Computed values

HSE06 with spin-orbit coupling where it matters, at 300 K run on tetragonal CdIn2GeN4 (I-42m, tetragonal) finished: density-of-states mass of the holes in HSE06 = 1.19 mₑ
HSE06 with spin-orbit coupling where it matters, at 300 K run on InP finished: density-of-states mass of the holes in HSE06 = 0.88 mₑ
HSE06 with spin-orbit coupling where it matters, at 300 K run on Ca4N2S (Pnma), carriers: holes finished: density-of-states mass of the holes in HSE06 = 2.33 mₑ
HSE06 run on triclinic CaAs2P (P-1, triclinic) finished: density-of-states mass of the holes in HSE06 = 0.53 mₑ, complexity factor of the holes in HSE06 = 2.0, hole mass in HSE06, in the lightest direction = 0.15 mₑ, hole mass in HSE06, in the heaviest direction = 2.58 mₑ, least vertical distance from the holes' band to the next, near its edge, in HSE06 = 1.35 eV, assured complexity factor of the holes in HSE06 = 2.0
HSE06 with spin-orbit coupling where it matters, at 300 K run on tetragonal TlIn3Se4 (I422, tetragonal) finished: density-of-states mass of the holes in HSE06 = 0.56 mₑ
HSE06 with spin-orbit coupling where it matters, at 300 K run on tetragonal BaCdPF (P4/nmm, tetragonal) finished: density-of-states mass of the holes in HSE06 = 1.61 mₑ